DD-PBE0 on HSE06 geometries gives Zr substituting for Al in AlN (charge 0, spin 1/2, about Cs symmetry, nucleus: Al with 4 N at 1.85 to 1.90 Å, 3.25 Å from the atom with the most spin, mean of 2 alike) a ²⁷Al quadrupolar coupling constant of 2.42 MHz and a net spin within the atom's Voronoi cell of 0.010 electrons.

DD-PBE0 on HSE06 geometries predicts that interstitial Co in alpha-Al2O3 (R-3c) (charge +1, spin 1, about S6 symmetry, nucleus: Al with 6 O at 1.84 to 1.97 Å, 3.68 Å from the atom with the most spin, mean of 6 alike) (remark: the sign means little, as η is near 1) has a ²⁷Al quadrupolar coupling constant of -2.28 MHz.